First-principles data

Within r2SCAN+U+rVV10, ordered W₀.₅Mo₀.₅Cl₃ (P3̄1m, #162) is found to have a total magnetic moment per atom of 0.00 Bohr magnetons per atom.

Mn2O(SeO3)2 (C2) was studied in r2SCAN+U+rVV10 (remark: the magnetic order is undecided), where its total magnetic moment per atom equals 0.73 Bohr magnetons per atom.

Within DFT-r2SCAN, LiMnIO₆ (R3̄, #148) is found to have a total magnetic moment per atom of 0.00 Bohr magnetons per atom.

(HS₂O₇)(N₂S₃) (P1̄, #2) was studied in r2SCAN+D4, where its total magnetic moment per atom equals 0.00 Bohr magnetons per atom.

KGaGeAs₂ (P6₃mc, #186) was studied in DFT-r2SCAN, where its total magnetic moment per atom equals 0.00 Bohr magnetons per atom.

CsAgTe2 (I4/mmm) was studied in DFT-r2SCAN, where its total magnetic moment per atom equals 0.00 Bohr magnetons per atom.

Sc2(SO3)3 (P63/m) was studied in DFT-r2SCAN, where its total magnetic moment per atom equals 0.00 Bohr magnetons per atom.

Within r2SCAN+rVV10, o-P₂O₅ is found to have a total magnetic moment per atom of 0.00 Bohr magnetons per atom.

LiLuMo2O8 (C2/m) was studied in r2SCANh, where its total magnetic moment per atom equals 0.00 Bohr magnetons per atom.

Within r2SCAN+rVV10, Ca₂Pt₃O₈ (R3̄m, #166) is found to have a total magnetic moment per atom of 0.00 Bohr magnetons per atom.

Within r2SCAN+U+rVV10, AgMnTiI6 (P312) (remark: the magnetic order is undecided) is found to have a total magnetic moment per atom of 0.67 Bohr magnetons per atom.

Within DFT-HSE06, CaAuSb (F4̄3m, #216) is found to have a total magnetic moment per atom of 0.00 Bohr magnetons per atom.